Calculated properties

Crystal & Space group & Case & Theory & Remark & Result \\
\hline
Zr$_4$CoNi$_3$ & Pmm2, no. 25 & substitutional Hf impurity at the Zr site (next to 4 Co and 3 Ni), 1/16 substitution & HSE06 & doubtful: it includes the strain energy of another functional's geometry & ΔE$_{sub}$ -0.1 eV \\
Co$_8$Pd & I4/mmm, no. 139 & substitutional Ru impurity at the Co site (next to 10 Co and 2 Pd), 1/24 substitution & r2SCAN & doubtful & total spin magnetic moment of the cell 44.88 Bohr magnetons \\